Computed values

1. Ga4AlAsSb4 (R3m): r2SCAN computed Eg 0.0 eV
2. WMo₂Mn (Imm2): HSE06 computed Eg 0.0 eV
3. SrAu₂InSn (Imm2): OFR2 computed Eg 0.0 eV
4. RbCdBiBr3Cl3 (P1): r2SCAN computed Eg 4.1 eV
5. ordered Ac₂Se₁.₅S₀.₅Te (Cm): r2SCAN computed Eg 2.4 eV
6. AuAg₅ (P6̄2m): HISS computed Eg 0.0 eV
7. Ni₂AuSn₂ (P3m1), under 6 GPa: HSE12 computed Eg 0.0 eV
8. OF₂ (I4₁/amd), under 1 GPa: DD-r2SCANH computed Eg 11.6 eV